Calculated properties

## Ru15Os16IrSi32 (ruthenium osmium iridium silicide) (Im-3m, #229)
r²SCAN results
bulk modulus B: 301 GPa

## Si2PNCl2 (P3, #143)
r²SCAN results
bulk modulus B: 10 GPa

## ordered Mg0.5Cd0.5As2 (Pc, #7)
r²SCAN results
bulk modulus B: 49 GPa

## Cr3SiTe3 (P63/m, #176)
r²SCAN results
bulk modulus B: 44 GPa

## Cu3Ag (P4/nmm)
r²SCAN results
bulk modulus B: 140 GPa

## LuTe3 (P-1)
r2SCAN+D4 results
bulk modulus B: 24 GPa

## dimolybdenum nitride (C2/m, #12)
r²SCAN results
bulk modulus B: 319 GPa
experimental value: Mo2N (phase not stated): bulk modulus 301 GPa

## Ta2Hf2Ba2RbCsO12 (P-4m2, #115)
r²SCAN results
bulk modulus B: 175 GPa